First-principles data

Si2H6* → SiH3SiH2* + H* on Rh(111) precovered with 4.0 Cl/nm², simulation cell of 1.01 nm² in the surface plane
functional: RPBE//rev-vdW-DF2
remark: a bond is so stretched that an adsorbate may be little more than its pieces; an adsorbed state may be short-lived; the saddle is mainly another motion than the bond's breaking
transition-state energy relative to the separately adsorbed products: 2.67 eV

reaction H2O* + O* → 2 OH* on Mo(110) precovered with 10.7 O per nm², simulation cell of 1.12 nm² in the surface plane
functional: optB88-vdW//rev-vdW-DF2
remark: the same calculation in rev-vdW-DF2 missed its lab check on clean surfaces' barriers; the layer has a lower arrangement that the search missed
transition-state energy relative to the separately adsorbed products: 0.89 eV
ΔΔE_TS (covered − clean, each vs. gas phase): 0.58 eV

H transfer from adsorbed SiH4 to the surface, leaving adsorbed SiH3, on Si-terminated C54-TiSi2(111) already bearing 4.4 CH3CH(CH3)O per square nanometer, simulation cell of 1.36 nm² in the surface plane
functional: rev-vdW-DF2
remark: this method missed its lab check on clean surfaces' barriers; the surface itself rearranges; an adsorbed state may be short-lived; the layer has a lower arrangement that the search missed; counts from the reactant's rearranged layer; the top may be too high, as its layer is in a higher form than the reactant's; the search may have missed a lower arrangement of the layer
transition-state energy relative to the separately adsorbed products: 0.67 eV

splitting of chemisorbed HF into fluorine and hydrogen adatoms on Ir(111) pre-covered by fluorine at 7.8 atoms/nm², simulation cell of 1.03 nm² in the surface plane
functional: r2SCAN+rVV10//rev-vdW-DF2
remark: the same calculation in rev-vdW-DF2 missed its lab check on clean surfaces' barriers; only an estimate, as no saddle converged; a reactant or product has no intact minimum
transition-state energy relative to the separately adsorbed products: 0.65 eV
E_TS relative to the gas-phase reactant: 0.36 eV
ΔΔE_TS (covered − clean, each vs. gas phase): 0.14 eV